Simulation summary

We ran PBEsol on SrBiSbO6 (space group P312) (external pressure of 20 GPa) and found that its me* is 0.40 mₑ.

We ran LDA on SnGe3Te4 (space group C2/m) and found that its formation energy from the elements is -0.10 eV per atom.